Computed values

r2SCAN predicts that substitutional C complexed with substitutional Bi (CGe–BiGe) in Ge (at the measured lattice, charge -1, atom: Ge with 1 C at 1.98 Å and 3 Ge at 2.43 to 2.52 Å, 2.0 Å from the defect) has a ground-state q_Bader(Ge) of 0.41 e and a Bader charge difference Δq of Ge (defective minus pristine crystal) of 0.41 e.